Computed values

H loss from SiH3CH3* to form SiH2CH3* and H* on the Si-terminated (111) facet of C54-type TiSi2 already bearing 8.8 Br adatoms per nm² (in-plane cell area 1.36 nm²) was studied in harmonic transition-state theory on rev-vdW-DF2 (remark: this method missed its lab check on clean surfaces' barriers; the surface itself rearranges; an adsorbed state may be short-lived; the layer has a lower arrangement that the search missed; the search may have missed a lower arrangement of the layer; may include a further rebuilding of the surface; the layer is metastable), where its log10 of the forward rate constant in s⁻¹ (200 °C) equals 1.1, its log10 of the forward rate constant in s⁻¹ (300 °C) equals 2.7 and its log10 of the forward rate constant in s⁻¹ (400 °C) equals 3.9. Within harmonic transition-state theory on rev-vdW-DF2, the reaction Ru(acac)3* + O* → Ru(acac)2* + CH3C(O)2CHC(CH3)O* on Ru(10-15) precovered with 5.9 O per nm² (1.69 nm² cell, acac: acetylacetonate) (remark: this method missed its lab check on clean surfaces' barriers; the layer rearranges into a higher form than its reference, and a lower one may exist; the search may have missed a lower arrangement of the layer; the barrier may be too low, as DFT didn't follow the whole path; DFT didn't follow the whole path; may be too fast, as any rise to the separated fragments isn't counted) is found to have a log10 of the forward rate constant in s⁻¹ (200 °C, per site at unit coverages) of -6.9, a log10 of the forward rate constant in s⁻¹ (300 °C, per site at unit coverages) of -3.6 and a log10 of the forward rate constant in s⁻¹ (400 °C, per site at unit coverages) of -1.3. Within r²SCAN, an O atom (bonded to 1 In and 3 Zn; 3.30 Å from the defect) at interstitial H (charge -1; as H on metal; nearest metals In at 1.8 Å, Zn at 2.7 Å, In at 2.8 Å, Zn at 2.9 Å and Zn at 2.9 Å) in amorphous In-Zn-O with In:Zn = 1:5 (remark: not checked against measurements; a learned potential made the glass; usually not the lowest form at this charge; includes a lasting rearrangement of the glass; without the cell's charged background, about 0.2 eV higher per unit of positive charge; with the core hole its sign may differ) is found to have an initial-state O 1s binding-energy shift (relative to its element's mean in the defect-free film) of 0.07 eV and an initial-state O 1s binding-energy shift (relative to the same atom without the defect) of -0.04 eV. WBr5 + AlI3 → WBr4I + AlBrI2 (gas-phase ligand exchange) was studied in r2SCAN-D4//ωB97X-D3(BJ) (remark: not checked against measurements; strong spin-orbit coupling is left out), where its reaction enthalpy at 298 K equals -8.6 kJ/mol.